Calculated properties

Formula; Symmetry; Case; measured; Theory; Remark; Total magnetic moment per atom [μB/atom]
Mg2MnTa2O8; C2/c; -; -; PBE+U; -; 0.00
CrNi3; R-3m, no. 166; (0001) plane strained biaxially by -3.6%, remaining dimensions unchanged; -; LDA (VWN); -; 0.00
Fe4C; Pm-3m, no. 221; using the Fe4N cell parameters; -; GGA-PBEsol; -; 1.47
Ti3VO8; Cm, no. 8; (001) biaxial strain, ε = -3%; -; r²SCAN; -; 0.08
MnCuAs; Pmm2, no. 25; -; -; GGA-PBEsol; -; 0.95
Li2Mn2B2O7; P2_1/m, no. 11; -; -; PBE+U; -; 0.61
Li2NiMn3O8; R-3m, no. 166; (0001) biaxial strain, ε = +1%; unstrained LiNi0.5Mn1.5O4 (alloy, spinel): saturation moment per atom = 0.469 μB (4.2 K); GGA-PBE; "not the ground state; doubtful"; 0.79
VSnS4; P3m1, no. 156; (0001) biaxial strain, ε = -0.75%; -; HSE; -; 0.17